First-principles data

1. Ba6PdPtIn (P312): r2SCAN meta-GGA states at the Fermi level 0.61 per eV per atom
2. YZr3Ir2 (Pmc21): r2SCAN meta-GGA states at the Fermi level 0.85 per eV per atom
3. Ca4C3S (P1): r2SCAN meta-GGA states at the Fermi level 0.036 per eV per atom
4. Y2Pd3AuSn4 (P-4m2): r2SCAN meta-GGA states at the Fermi level 0.40 per eV per atom
5. WFe14Al (P4/mmm): r2SCAN meta-GGA states at the Fermi level 0.51 per eV per atom
6. Cu5Ag3 (P4/mmm): r2SCAN meta-GGA states at the Fermi level 0.29 per eV per atom
7. Zn2Sn (Cmcm): r2SCAN meta-GGA states at the Fermi level 0.31 per eV per atom
8. Ca2NiZn (Amm2): r2SCAN meta-GGA states at the Fermi level 0.56 per eV per atom